| crystal | symmetry | case | functional | remark | result | experiment |
|---|---|---|---|---|---|---|
| Ta2S5 | C2/m | - | PBEsol | doubtful | unit-cell parameter c 4.958 Å; longest center-to-vertex distance in the Ta coordination polyhedron 2.779 Å | - |
| zinc-blende Si0.5Ge0.5 | - | uniaxial [111] strain of +2% | GFN1-xTB (tight binding) | - | calculated bandgap energy 0.30 eV | Si0.5Ge0.5 (alloy, amorphous): optical gap 1.45 eV (film, hydrogenated a-Si,Ge:H, about 50 at.% Ge, glow discharge, Tauc plot) |